Relaxed structures from a DFT study of Ti(CH3)2Cp2 adsorbed on Si-terminated C54-TiSi2(111) precovered with 8.8 Cl per nm²

They can include metastable forms and reference structures, such as a clean host or a free molecule. Learned potentials proposed many of the starting structures, and made any amorphous part.

A slab (C12Cl16H16Si64Ti33), relaxed in rev-vdW-DF2 with the first 40 atoms held:
141
Lattice="13.9682 0 0 -5.9337 13.0041 0 0 0 30" pbc="T T F"
Si 10.981 0.555 6
Si 1.509 2.181 6
Si 6.006 3.806 6
Si 10.502 5.432 6
Si 1.03 7.057 6
Si 5.526 8.683 6
Si -3.946 10.308 6
Si 0.551 11.934 6
Si 8.08 1.548 6.934
Si -1.392 3.174 6.934
Si 3.104 4.799 6.934
Si 7.601 6.425 6.934
Si -1.871 8.05 6.934
Si 2.625 9.676 6.934
Si 7.122 11.301 6.934
Si -2.35 12.927 6.934
Ti 13.449 0.798 7.256
Ti 3.977 2.423 7.256
Ti 8.473 4.049 7.256
Ti -0.999 5.674 7.256
Ti 3.498 7.3 7.256
Ti 7.994 8.925 7.256
Ti -1.478 10.551 7.256
Ti 3.019 12.176 7.256
Ti 6.051 0.165 8.19
Ti 10.548 1.791 8.19
Ti 1.076 3.416 8.19
Ti 5.572 5.042 8.19
Ti 10.068 6.667 8.19
Ti 0.597 8.293 8.19
Ti 5.093 9.918 8.19
Ti -4.379 11.544 8.19
Si 1.948 1.04 8.512
Si 6.445 2.666 8.512
Si 10.941 4.291 8.512
Si 1.469 5.917 8.512
Si 5.965 7.542 8.512
Si -3.506 9.168 8.512
Si 0.99 10.793 8.512
Si 5.486 12.419 8.512
Si 8.521 0.477 9.416
Si 12.971 2.102 9.43
Si 3.542 3.675 9.437
Si 3.057 8.539 9.421
Si -1.938 11.823 9.413
Si 8.044 5.326 9.457
Si -1.494 6.963 9.457
Si 7.512 10.241 9.48
Si 4.357 1.296 9.695
Si 8.863 2.925 9.717
Si -0.623 4.586 9.743
Si 3.8 6.15 9.706
Si 8.335 7.845 9.728
Si -1.114 9.423 9.714
Si 3.347 11.069 9.677
Si 7.869 12.702 9.717
Si 1.452 2.278 10.47
Si 10.906 0.638 10.561
Si 6.033 3.894 10.573
Si 10.447 5.506 10.612
Si 5.471 8.811 10.575
Si -3.962 10.354 10.552
Si 0.92 7.079 10.717
Si 0.565 12.038 10.743
Ti 1.334 9.65 10.874
Ti 6.846 1.534 11.037
Ti 1.887 4.704 11.118
Ti 6.296 6.447 11.053
Ti -3.616 12.873 11.054
Ti 11.369 3.123 11.168
Ti -3.063 8.004 11.273
Ti 5.854 11.266 11.268
Ti 3.98 2.477 11.937
Ti 8.288 4.126 11.918
Ti 3.255 7.315 11.915
Ti -1.557 10.605 11.92
Ti 2.96 12.246 11.942
Si 4.77 0.144 11.976
Ti 13.393 0.813 11.971
Ti -1.166 5.679 12.004
Si 3.71 9.791 11.988
Si 4.428 4.929 12.052
Ti 7.84 8.966 12.05
Si 9.225 1.778 12.206
Si 8.723 6.589 12.17
Si 8.451 11.508 12.234
Si -0.186 3.353 12.321
Si -0.482 8.259 12.258
Si 1.635 1.875 12.786
Si 11.07 0.544 13.098
Si -3.796 10.102 13.138
Si 10.403 4.423 13.239
Si 5.387 7.827 13.189
Si 6.121 2.727 13.305
Si 1.091 10.447 13.282
Cl 2.66 5.464 13.513
Cl -2.687 6.788 13.547
Cl 6.198 10.017 13.612
Si 1.479 8.191 13.698
Cl 7.099 4.503 14.097
Cl -0.324 4.67 14.187
Cl 8.385 7.59 14.183
Cl 8.032 12.672 14.234
Cl -0.746 11.051 14.278
Cl 2.385 11.887 14.327
Cl 2.94 2.206 14.474
Cl 6.4 1.574 15.037
Cl 10.956 0.581 15.216
Cl 5.279 7.272 15.193
Cl 10.484 4.078 15.285
Cl -3.741 10.072 15.255
Cl 1.381 7.777 15.76
H 4.416 10.862 16.162
H 7.106 10.917 16.311
C 5.027 10.307 16.868
C 6.442 10.324 16.933
H 3.124 12.41 17.434
H 13.046 0.106 17.477
C 4.553 9.42 17.874
C 6.84 9.461 17.98
H 3.513 9.171 18.066
H 10.869 1.237 18.214
H 7.862 9.3 18.314
H 8.156 11.975 18.373
C 3.562 12.492 18.425
C 7.242 12.585 18.438
C 5.676 8.902 18.561
C 10.435 0.461 18.839
Ti 5.564 11.299 18.948
H 13.304 0.337 19.227
H 5.651 8.218 19.405
C 3.285 11.65 19.539
H 2.592 10.813 19.553
C 10.737 0.224 20.202
H 7.431 10.123 20.565
C 4.048 12.114 20.636
H 11.461 0.772 20.797
C 6.473 10.614 20.795
H 5.851 9.897 21.353
H 6.663 11.48 21.447
H 4.069 11.678 21.63

A slab (C12Cl16H16Si64Ti33), relaxed in rev-vdW-DF2 with the first 40 atoms held:
141
Lattice="13.9682 0 0 -5.9337 13.0041 0 0 0 30" pbc="T T F"
Si 10.981 0.555 6
Si 1.509 2.181 6
Si 6.006 3.806 6
Si 10.502 5.432 6
Si 1.03 7.057 6
Si 5.526 8.683 6
Si -3.946 10.308 6
Si 0.551 11.934 6
Si 8.08 1.548 6.934
Si -1.392 3.174 6.934
Si 3.104 4.799 6.934
Si 7.601 6.425 6.934
Si -1.871 8.05 6.934
Si 2.625 9.676 6.934
Si 7.122 11.301 6.934
Si -2.35 12.927 6.934
Ti 13.449 0.798 7.256
Ti 3.977 2.423 7.256
Ti 8.473 4.049 7.256
Ti -0.999 5.674 7.256
Ti 3.498 7.3 7.256
Ti 7.994 8.925 7.256
Ti -1.478 10.551 7.256
Ti 3.019 12.176 7.256
Ti 6.051 0.165 8.19
Ti 10.548 1.791 8.19
Ti 1.076 3.416 8.19
Ti 5.572 5.042 8.19
Ti 10.068 6.667 8.19
Ti 0.597 8.293 8.19
Ti 5.093 9.918 8.19
Ti -4.379 11.544 8.19
Si 1.948 1.04 8.512
Si 6.445 2.666 8.512
Si 10.941 4.291 8.512
Si 1.469 5.917 8.512
Si 5.965 7.542 8.512
Si -3.506 9.168 8.512
Si 0.99 10.793 8.512
Si 5.486 12.419 8.512
Si 8.53 0.448 9.391
Si 3.531 3.739 9.406
Si 8 5.321 9.45
Si -1.462 6.934 9.437
Si 3.027 8.588 9.431
Si 12.981 2.104 9.479
Si 7.547 10.208 9.452
Si -1.967 11.874 9.45
Si 4.334 1.352 9.718
Si 8.813 2.942 9.697
Si -0.589 4.562 9.727
Si 3.86 6.193 9.713
Si 8.311 7.794 9.706
Si -1.116 9.463 9.688
Si 3.385 11.02 9.653
Si 7.861 12.712 9.744
Si 5.417 8.777 10.548
Si 0.474 11.988 10.549
Si 10.922 0.64 10.602
Si 1.546 2.254 10.595
Si 10.444 5.457 10.556
Si -3.968 10.394 10.594
Si 5.975 3.88 10.654
Si 1.068 7.136 10.784
Ti 6.828 1.467 10.958
Ti 1.879 4.741 11.109
Ti 6.307 6.398 11.067
Ti -3.187 7.967 11.084
Ti 1.355 9.656 11.073
Ti 5.838 11.24 11.106
Ti 11.376 3.114 11.317
Ti -3.577 12.853 11.272
Ti 2.825 12.27 11.712
Ti 3.487 7.474 11.91
Si -0.801 8.174 11.923
Ti -1.534 10.65 11.905
Ti 8.318 4.027 11.971
Ti -1.107 5.652 11.952
Ti 7.923 8.901 11.975
Si 4.919 0.151 12.069
Ti 13.271 0.749 12.076
Ti 3.993 2.486 12.09
Si 4.262 5.029 12.083
Si 9.15 1.648 12.201
Si -0.006 3.298 12.169
Si 3.707 10.01 12.195
Si 8.238 11.371 12.159
Si 8.775 6.507 12.28
Si 10.578 5.129 13.114
Si 5.568 8.879 13.104
Si 1.623 1.777 13.194
Si -3.798 9.37 13.193
Si 0.857 12.247 13.207
Si 6.149 4.463 13.268
Si 4.703 12.486 13.255
Si 1.679 5.495 13.526
Cl 11.694 1.889 13.59
Cl -3.078 11.597 13.582
Cl -0.117 9.391 13.677
Cl 8.498 2.584 14.136
Cl 2.531 7.451 14.169
Cl 8.003 7.505 14.177
Cl 7.781 12.299 14.192
Cl 4.645 1.872 14.3
Cl -0.354 5.948 14.337
Cl -3.185 8.831 15.136
C 1.609 1.502 15.183
Cl 10.568 5.017 15.239
Cl 5.404 9 15.227
H 1.713 0.414 15.319
Cl 2.389 4.575 15.286
Cl 6.054 4.862 15.333
Cl 0.768 12.228 15.324
Cl 4.663 12.334 15.338
H 0.636 1.889 15.518
H 2.464 2.089 15.52
H -1.956 12.634 16.374
H -3.271 11.422 16.545
H 13.001 0.747 16.62
H 4.091 2.84 16.643
H 8.344 11.383 16.613
C -2.694 12.197 17.067
C 13.582 0.335 17.441
C 8.309 12.087 17.439
C 3.679 2.501 17.59
Ti 1.968 0.803 17.719
H 1.94 3.878 17.925
H -2.136 11.706 17.88
H 5.045 0.822 18.112
C 2.56 3.055 18.275
C 4.189 1.439 18.367
C -0.164 0.949 18.698
C -5.042 11.911 18.701
H -0.547 1.917 19.011
H -4.453 11.05 19.004
C 0.612 0.05 19.487
C 3.386 1.325 19.532
C 2.4 2.349 19.485
H 1.64 2.54 20.235
H 3.517 0.595 20.327
H 0.924 0.207 20.515

A slab (C12Cl16H16Si64Ti33), relaxed in rev-vdW-DF2 with the first 40 atoms held:
141
Lattice="13.9682 0 0 -5.9337 13.0041 0 0 0 30" pbc="T T F"
Si 10.981 0.555 6
Si 1.509 2.181 6
Si 6.006 3.806 6
Si 10.502 5.432 6
Si 1.03 7.057 6
Si 5.526 8.683 6
Si -3.946 10.308 6
Si 0.551 11.934 6
Si 8.08 1.548 6.934
Si -1.392 3.174 6.934
Si 3.104 4.799 6.934
Si 7.601 6.425 6.934
Si -1.871 8.05 6.934
Si 2.625 9.676 6.934
Si 7.122 11.301 6.934
Si -2.35 12.927 6.934
Ti 13.449 0.798 7.256
Ti 3.977 2.423 7.256
Ti 8.473 4.049 7.256
Ti -0.999 5.674 7.256
Ti 3.498 7.3 7.256
Ti 7.994 8.925 7.256
Ti -1.478 10.551 7.256
Ti 3.019 12.176 7.256
Ti 6.051 0.165 8.19
Ti 10.548 1.791 8.19
Ti 1.076 3.416 8.19
Ti 5.572 5.042 8.19
Ti 10.068 6.667 8.19
Ti 0.597 8.293 8.19
Ti 5.093 9.918 8.19
Ti -4.379 11.544 8.19
Si 1.948 1.04 8.512
Si 6.445 2.666 8.512
Si 10.941 4.291 8.512
Si 1.469 5.917 8.512
Si 5.965 7.542 8.512
Si -3.506 9.168 8.512
Si 0.99 10.793 8.512
Si 5.486 12.419 8.512
Si 8.521 0.477 9.416
Si 12.97 2.103 9.431
Si 3.542 3.675 9.437
Si 3.057 8.539 9.421
Si -1.937 11.823 9.414
Si 8.043 5.327 9.457
Si -1.494 6.963 9.457
Si 7.512 10.241 9.48
Si 4.357 1.296 9.695
Si 8.862 2.926 9.717
Si -0.623 4.585 9.743
Si 3.8 6.151 9.707
Si 8.335 7.845 9.728
Si -1.114 9.422 9.714
Si 3.346 11.069 9.677
Si 7.869 12.702 9.717
Si 1.451 2.278 10.47
Si 10.905 0.638 10.56
Si 6.033 3.894 10.572
Si 10.447 5.507 10.611
Si 5.471 8.811 10.575
Si -3.962 10.354 10.552
Si 0.92 7.079 10.716
Si 0.565 12.038 10.742
Ti 1.334 9.65 10.873
Ti 6.845 1.534 11.036
Ti 1.887 4.704 11.118
Ti 6.296 6.447 11.054
Ti -3.616 12.873 11.054
Ti 11.368 3.123 11.169
Ti -3.063 8.004 11.274
Ti 5.854 11.266 11.268
Ti 3.98 2.477 11.936
Ti 8.287 4.127 11.919
Ti 3.255 7.316 11.917
Ti -1.556 10.604 11.92
Ti 2.96 12.247 11.941
Si 4.77 0.144 11.977
Ti 13.394 0.813 11.97
Ti -1.165 5.679 12.004
Si 3.709 9.793 11.988
Si 4.426 4.929 12.051
Ti 7.84 8.966 12.05
Si 9.224 1.779 12.206
Si 8.723 6.59 12.17
Si 8.451 11.508 12.234
Si -0.186 3.353 12.321
Si -0.481 8.258 12.258
Si 1.636 1.875 12.786
Si 11.07 0.545 13.094
Si -3.795 10.101 13.137
Si 10.401 4.428 13.24
Si 5.387 7.83 13.191
Si 6.122 2.729 13.304
Si 1.09 10.443 13.283
Cl 2.662 5.465 13.514
Cl -2.688 6.784 13.548
Cl 6.199 10.018 13.613
Si 1.475 8.187 13.703
Cl 7.096 4.508 14.096
Cl -0.324 4.667 14.188
Cl 8.385 7.591 14.183
Cl 8.031 12.672 14.233
Cl -0.746 11.046 14.279
Cl 2.379 11.892 14.324
Cl 2.942 2.206 14.473
Cl 6.4 1.578 15.038
Cl 10.957 0.587 15.212
Cl 5.277 7.281 15.197
Cl 10.481 4.08 15.285
Cl -3.74 10.072 15.254
Cl 1.379 7.771 15.765
H 4.368 10.875 16.148
H 7.057 10.954 16.322
C 4.977 10.334 16.866
C 6.392 10.363 16.944
H 3.085 12.468 17.372
H 13.003 0.146 17.485
C 4.501 9.455 17.878
C 6.787 9.515 18.003
H 3.461 9.2 18.064
H 10.822 1.29 18.181
H 7.806 9.365 18.35
H 8.092 12.018 18.408
C 3.503 12.552 18.371
C 7.179 12.632 18.451
C 5.622 8.953 18.581
C 10.372 0.519 18.8
Ti 5.489 11.353 18.941
H 13.229 0.389 19.237
H 5.594 8.278 19.431
H 2.502 10.883 19.485
C 3.198 11.716 19.482
C 10.643 0.287 20.17
H 7.324 10.189 20.601
C 3.941 12.182 20.593
H 11.358 0.834 20.778
C 6.363 10.683 20.81
H 5.73 9.972 21.365
H 6.543 11.555 21.457
H 3.939 11.75 21.589

A slab (C12Cl16H16Si64Ti33), relaxed in rev-vdW-DF2 with the first 40 atoms held:
141
Lattice="13.9682 0 0 -5.9337 13.0041 0 0 0 30" pbc="T T F"
Si 10.981 0.555 6
Si 1.509 2.181 6
Si 6.006 3.806 6
Si 10.502 5.432 6
Si 1.03 7.057 6
Si 5.526 8.683 6
Si -3.946 10.308 6
Si 0.551 11.934 6
Si 8.08 1.548 6.934
Si -1.392 3.174 6.934
Si 3.104 4.799 6.934
Si 7.601 6.425 6.934
Si -1.871 8.05 6.934
Si 2.625 9.676 6.934
Si 7.122 11.301 6.934
Si -2.35 12.927 6.934
Ti 13.449 0.798 7.256
Ti 3.977 2.423 7.256
Ti 8.473 4.049 7.256
Ti -0.999 5.674 7.256
Ti 3.498 7.3 7.256
Ti 7.994 8.925 7.256
Ti -1.478 10.551 7.256
Ti 3.019 12.176 7.256
Ti 6.051 0.165 8.19
Ti 10.548 1.791 8.19
Ti 1.076 3.416 8.19
Ti 5.572 5.042 8.19
Ti 10.068 6.667 8.19
Ti 0.597 8.293 8.19
Ti 5.093 9.918 8.19
Ti -4.379 11.544 8.19
Si 1.948 1.04 8.512
Si 6.445 2.666 8.512
Si 10.941 4.291 8.512
Si 1.469 5.917 8.512
Si 5.965 7.542 8.512
Si -3.506 9.168 8.512
Si 0.99 10.793 8.512
Si 5.486 12.419 8.512
Si 8.498 0.43 9.447
Si 3.522 3.706 9.413
Si -1.498 6.984 9.432
Si 3.082 8.583 9.399
Si 7.515 10.218 9.418
Si 12.97 2.081 9.484
Si 8.011 5.335 9.466
Si -1.924 11.817 9.459
Si 4.327 1.302 9.723
Si 8.784 2.936 9.709
Si -0.668 4.583 9.718
Si 3.859 6.188 9.681
Si 8.338 7.823 9.721
Si -1.085 9.44 9.713
Si 3.382 11.046 9.699
Si 7.871 12.681 9.711
Si 1.024 7.188 10.468
Si -4.028 10.384 10.508
Si 10.884 0.621 10.587
Si 10.444 5.49 10.612
Si 5.465 8.81 10.563
Si 1.541 2.257 10.658
Si 5.949 3.875 10.658
Si 0.521 11.992 10.683
Ti 6.738 1.474 10.993
Ti 1.83 4.799 10.994
Ti 1.437 9.624 11.041
Ti 6.268 6.424 11.053
Ti 5.881 11.272 11.122
Ti -3.637 12.858 11.104
Ti -3.122 7.984 11.197
Ti 11.309 3.109 11.284
Ti 13.291 0.882 11.9
Ti 3.884 2.486 11.945
Ti 3.495 7.394 11.917
Ti 2.861 12.194 11.947
Ti 8.307 4.079 11.972
Si 4.243 4.984 12.034
Ti -1.069 5.695 12.024
Ti 7.892 8.947 11.991
Ti -1.51 10.535 11.978
Si -1.25 12.984 12.046
Si 9.102 1.675 12.128
Si -0.087 3.364 12.134
Si -0.537 8.27 12.075
Si 8.644 6.549 12.229
Si 3.826 9.877 12.174
Si 8.268 11.518 12.208
Si 1.17 6.739 12.797
Si -3.897 10.125 12.865
Si 5.593 8.603 13.16
Si 5.037 12.622 13.225
Si 1.457 1.044 13.316
Si 6.156 4.598 13.272
Si 10.39 4.776 13.341
Si 0.655 10.683 13.329
Cl 5.543 1.41 13.518
Cl -2.635 6.883 13.547
Cl 11.745 1.792 13.597
Cl 8.499 2.554 14.118
Cl 2.602 2.822 14.069
Cl -0.331 4.367 14.193
Cl 8.349 7.672 14.213
Cl 1.822 12.331 14.189
Cl 2.702 6.901 14.354
Cl -2.512 10.296 14.511
Cl 0.829 9.521 15.082
Cl 1.456 0.09 15.194
Cl 5.406 12.073 15.199
Cl 5.952 4.887 15.328
Cl 5.393 8.581 15.263
Cl 10.535 4.567 15.423
H -0.001 6.663 15.965
H 1.837 4.8 16.158
C -0.388 6.596 16.979
H 3.744 6.467 17.1
H -0.809 4.411 17.22
C 2.221 4.829 17.174
C -0.812 5.413 17.641
H 2.265 8.533 17.619
C 3.227 5.694 17.665
H -0.341 8.723 17.662
C -0.566 7.683 17.872
H 1.036 3.222 18.198
C 1.792 4.001 18.25
C 2.115 8.177 18.653
Ti 1.149 6.235 18.762
C -1.221 5.766 18.946
C 3.418 5.406 19.037
C -1.074 7.169 19.087
H 3.099 8.127 19.14
H 1.494 8.916 19.182
C 2.538 4.359 19.397
H -1.567 5.08 19.716
H 4.084 5.936 19.712
H -1.289 7.745 19.981
H 2.435 3.923 20.387
C 1.05 6.257 20.928
H 0.526 7.17 21.248
H 0.504 5.393 21.341
H 2.062 6.261 21.359

A slab (Cl16Si64Ti32), relaxed in rev-vdW-DF2 with the first 40 atoms held:
112
Lattice="13.9682 0 0 -5.9337 13.0041 0 0 0 30" pbc="T T F"
Si 10.981 0.555 6
Si 1.509 2.181 6
Si 6.006 3.806 6
Si 10.502 5.432 6
Si 1.03 7.057 6
Si 5.526 8.683 6
Si -3.946 10.308 6
Si 0.551 11.934 6
Si 8.08 1.548 6.934
Si -1.392 3.174 6.934
Si 3.104 4.799 6.934
Si 7.601 6.425 6.934
Si -1.871 8.05 6.934
Si 2.625 9.676 6.934
Si 7.122 11.301 6.934
Si -2.35 12.927 6.934
Ti 13.449 0.798 7.256
Ti 3.977 2.423 7.256
Ti 8.473 4.049 7.256
Ti -0.999 5.674 7.256
Ti 3.498 7.3 7.256
Ti 7.994 8.925 7.256
Ti -1.478 10.551 7.256
Ti 3.019 12.176 7.256
Ti 6.051 0.165 8.19
Ti 10.548 1.791 8.19
Ti 1.076 3.416 8.19
Ti 5.572 5.042 8.19
Ti 10.068 6.667 8.19
Ti 0.597 8.293 8.19
Ti 5.093 9.918 8.19
Ti -4.379 11.544 8.19
Si 1.948 1.04 8.512
Si 6.445 2.666 8.512
Si 10.941 4.291 8.512
Si 1.469 5.917 8.512
Si 5.965 7.542 8.512
Si -3.506 9.168 8.512
Si 0.99 10.793 8.512
Si 5.486 12.419 8.512
Si 8.525 0.441 9.397
Si 3.543 3.748 9.399
Si -1.468 6.956 9.43
Si 3.026 8.589 9.432
Si -1.963 11.867 9.444
Si 12.974 2.1 9.479
Si 7.995 5.33 9.452
Si 7.55 10.215 9.467
Si 4.338 1.351 9.721
Si 8.812 2.94 9.7
Si -0.613 4.589 9.694
Si 3.854 6.203 9.712
Si 8.31 7.8 9.72
Si -1.106 9.473 9.685
Si 3.392 11.018 9.662
Si 7.867 12.709 9.761
Si 1.574 2.254 10.5
Si 10.422 5.47 10.549
Si 10.912 0.629 10.609
Si 5.979 3.885 10.643
Si 5.42 8.782 10.552
Si -3.982 10.401 10.607
Si 0.492 11.991 10.563
Si 1.071 7.117 10.801
Ti 6.827 1.477 10.959
Ti 1.871 4.709 11.13
Ti 6.299 6.405 11.084
Ti -3.192 7.976 11.093
Ti 1.361 9.651 11.094
Ti 5.856 11.248 11.146
Ti -3.571 12.848 11.201
Ti 11.323 3.115 11.279
Ti 2.854 12.261 11.726
Ti -1.138 5.699 11.926
Ti 3.48 7.445 11.929
Si -0.8 8.19 11.905
Ti -1.521 10.657 11.897
Si -0.162 3.373 12.014
Ti 8.314 4.031 11.969
Ti 7.947 8.929 11.994
Si 4.935 0.147 12.092
Ti 13.252 0.772 12.074
Ti 4.045 2.492 12.105
Si 4.263 5.012 12.059
Si 9.138 1.643 12.22
Si 3.709 9.982 12.217
Si 8.749 6.518 12.299
Si 8.244 11.409 12.27
Si 1.603 1.989 12.836
Si 10.568 5.142 13.104
Si 5.564 8.798 13.103
Si -3.763 9.414 13.225
Si 0.897 12.303 13.239
Si 6.135 4.436 13.272
Si 4.75 12.482 13.278
Cl 11.684 1.913 13.573
Si 1.652 5.304 13.605
Cl 0.014 9.395 13.611
Cl -3.022 11.584 13.619
Cl 8.506 2.598 14.14
Cl 8.042 7.525 14.198
Cl 7.994 12.538 14.245
Cl 4.451 1.825 14.324
Cl -0.36 5.994 14.285
Cl 2.676 7.166 14.256
Cl -3.091 8.789 15.104
Cl 10.57 5.021 15.209
Cl 5.391 8.934 15.208
Cl 2.079 4.166 15.309
Cl 6.007 4.855 15.31
Cl 0.771 12.29 15.325
Cl 4.79 12.301 15.336
